First-principles data

Compound & Space group & System & Functional & Remark & Result \\
\hline
GaP & F-43m & inclusion of four hexagonally stacked layers on (111), both faces together, repeated every 50 Å & r2SCAN & not checked against measurements & theoretical band gap narrowing 0.053 eV; valence band edge relative to the perfect crystal's 0.047 eV; conduction band edge relative to the perfect crystal's -0.006 eV \\
Ge & Fd-3m & intrinsic stacking fault on (111), repeated every 46 Å & HSE06 on r²SCAN geometries & - & theoretical band gap narrowing 0.139 eV; valence band edge relative to the perfect crystal's 0.037 eV; conduction band edge relative to the perfect crystal's -0.103 eV; theoretical band gap without the fault 0.752 eV \\
InAs & F$\bar{4}$3m, #216 & antiphase boundary on (110), after sliding sideways from the ideal structure, under 2% tensile biaxial strain in the plane, repeated every 30 Å & r2SCAN & not checked against measurements; a shift away from the gap comes only from the repetition; the bands overlap & theoretical band gap narrowing 0.144 eV; valence band edge relative to the perfect crystal's 0.364 eV; conduction band edge relative to the perfect crystal's 0.220 eV \\
BAs & F$\bar{4}$3m, #216 & antiphase boundary on (110), after sliding sideways from the ideal structure, repeated every 30 Å & r2SCAN & not checked against measurements & theoretical band gap narrowing 0.326 eV; valence band edge relative to the perfect crystal's 0.033 eV; conduction band edge relative to the perfect crystal's -0.293 eV \\
GaSb & F$\bar{4}$3m, #216 & intrinsic stacking fault on (111), repeated every 50 Å & TASK on r²SCAN geometries & not checked against measurements; a shift away from the gap comes only from the repetition & theoretical band gap narrowing 0.010 eV; valence band edge relative to the perfect crystal's 0.021 eV; conduction band edge relative to the perfect crystal's 0.010 eV \\
SiC & F-43m & intrinsic stacking fault on (111), under 2% compressive biaxial strain in the plane, repeated every 51 Å & r2SCAN & not checked against measurements; a shift away from the gap comes only from the repetition; not converged with the faults' spacing & theoretical band gap narrowing 0.017 eV; valence band edge relative to the perfect crystal's 0.052 eV; conduction band edge relative to the perfect crystal's 0.034 eV \\
AlN & P6$_{3}$mc, #186 & inversion domain boundary of Holt's type on (10-10), after sliding sideways from the ideal structure, repeated every 30 Å & TASK on r²SCAN geometries & not checked against measurements & theoretical band gap narrowing 4.070 eV; valence band edge relative to the perfect crystal's 2.979 eV; conduction band edge relative to the perfect crystal's -1.091 eV \\
ScN & Fm$\bar{3}$m, #225 & coherent twin boundary through the anions on (111), repeated every 28 Å & TASK on r²SCAN geometries & not checked against measurements; a shift away from the gap comes only from the repetition & theoretical band gap narrowing 0.062 eV; valence band edge relative to the perfect crystal's 0.146 eV; conduction band edge relative to the perfect crystal's 0.084 eV \\
AlAs & F-43m & intrinsic stacking fault on (111), under 3% compressive strain along the plane's normal, counting the work against that constant stress, repeated every 45 Å & HSE06 on r²SCAN geometries & not checked against measurements; a shift away from the gap comes only from the repetition & theoretical band gap narrowing -0.034 eV; valence band edge relative to the perfect crystal's -0.002 eV; conduction band edge relative to the perfect crystal's 0.032 eV \\
GaN & F$\bar{4}$3m, #216 & shifted antiphase boundary on (110), repeated every 30 Å & HSE06 on r²SCAN geometries & not checked against measurements & theoretical band gap narrowing 0.135 eV; valence band edge relative to the perfect crystal's 0.135 eV; conduction band edge relative to the perfect crystal's 0.000 eV; theoretical band gap without the fault 3.017 eV \\
ZnSe & F$\bar{4}$3m, #216 & coherent twin boundary on (111), a rotation twin, under 3% tensile strain along the plane's normal, counting the work against that constant stress, repeated every 34 Å & r2SCAN & not checked against measurements; a shift away from the gap comes only from the repetition & theoretical band gap narrowing -0.002 eV; valence band edge relative to the perfect crystal's 0.003 eV; conduction band edge relative to the perfect crystal's 0.005 eV \\
ZnS & F-43m & shifted antiphase boundary on (110), after sliding sideways from the ideal structure, repeated every 31 Å & TASK on r²SCAN geometries & not checked against measurements; a shift away from the gap comes only from the repetition & theoretical band gap narrowing 0.076 eV; valence band edge relative to the perfect crystal's 0.103 eV; conduction band edge relative to the perfect crystal's 0.027 eV \\
GaAs & P6$_{3}$mc, #186 & inversion domain boundary of the type IDB* on (11-20), repeated every 30 Å & HSE06 on r²SCAN geometries & not checked against measurements; a shift away from the gap comes only from the repetition & theoretical band gap narrowing -0.043 eV; valence band edge relative to the perfect crystal's -0.016 eV; conduction band edge relative to the perfect crystal's 0.027 eV \\
BeO & P6$_{3}$mc, #186 & I1 stacking fault on (0001), under 3% compressive strain along the plane's normal, counting the work against that constant stress, repeated every 49 Å & HSE06 on r²SCAN geometries & not checked against measurements & theoretical band gap narrowing 0.035 eV; valence band edge relative to the perfect crystal's 0.011 eV; conduction band edge relative to the perfect crystal's -0.025 eV; theoretical band gap without the fault 9.788 eV \\
CdS & P6$_{3}$mc, #186 & I2 stacking fault on (0001), under 2% tensile biaxial strain in the plane, repeated every 46 Å & HSE06 on r²SCAN geometries & not checked against measurements & theoretical band gap narrowing 0.037 eV; valence band edge relative to the perfect crystal's 0.012 eV; conduction band edge relative to the perfect crystal's -0.024 eV; theoretical band gap without the fault 2.121 eV \\
AlP & F-43m & shifted antiphase boundary on (110), after sliding sideways from the ideal structure, repeated every 30 Å & TASK on r²SCAN geometries & not checked against measurements; a shift away from the gap comes only from the repetition & theoretical band gap narrowing 0.180 eV; valence band edge relative to the perfect crystal's 0.216 eV; conduction band edge relative to the perfect crystal's 0.036 eV \\